DFT results

In5Ga2AlN8 [P3m1] by MS0 => theoretical largest E$_g$ near the Fermi energy 0.364 eV, theoretical energy of the lowest unoccupied state relative to the highest occupied state 0.364 eV
Ba$_4$SrCa$_3$ [P4/mmm], Na$_\text{Sr}$, 1-in-4 replacement by DFT-PBEsol => DOS near E$_F$ (about ±0.4 eV) 1.503 states/eV per atom
Sr$_4$AlGa$_5$ [Amm2] by DFT-PBEsol => DOS near E$_F$ (about ±0.4 eV) 0.617 states/eV per atom, arithmetic mean of the Voigt and Reuss shear moduli 26.65 GPa, E$_{VRH}$ 65.11 GPa, maximum zone-centre phonon frequency ω$_{max}$ of the modelled cell 290.4 cm-1, Hill-averaged Poisson ratio 0.222, polycrystalline longitudinal elastic wave velocity v$_l$ 4.114 km/s
Pt$_3$NiO$_8$ [R$\bar{3}$m], atomically thin sheet, 1 monolayer by HISS => effective mass of electrons 2.68 m0
LaCdIn2Al4 [P4/mmm] by DFT (LDA) => DOS near E$_F$ (about ±0.4 eV) 0.402 states/eV per atom
hexagonal GdPdAl, (10$\bar{1}$0) facet, 6.2 Å slab by DFT-HSE06 => work function 2.76 eV
Mg$_2$PdAu$_8$ [C2/m] by DFT-r2SCAN => DOS near E$_F$ (about ±0.4 eV) 0.263 states/eV per atom
PdNiF$_6$ [R$\bar{3}$], (11$\bar{2}$0) facet, 12.3 Å slab by HISS => ionization energy 10.94 eV